Task: estimate the MS2 result for Al2In2GaP3As2 in Pm (remark: doubtful: it includes the strain energy of another functional's geometry).
Answer: energy of mixing from In4GaP3As2 and Al4GaP3As2 in the R3m structure 5.636 meV/atom

Q: What does PBE give for GaIn<sub>3</sub>AlP<sub>3</sub>As<sub>2</sub> in Pm (remark: doubtful: it includes the strain energy of another functional's geometry)?
A: The energy of mixing from In4GaP3As2 and Al4GaP3As2 in the R3m structure is 9.635 meV/atom.